Computed values

HSE06 gives HfO2:Mg with a 3-fold VO beside the dopant (Δμ(O) = −4.5 eV) a thermal ionisation energy of the first trapped electron of 1.30 eV, an effective Hubbard U of the defect of 0.684 eV and an E_bind of 1.83 eV.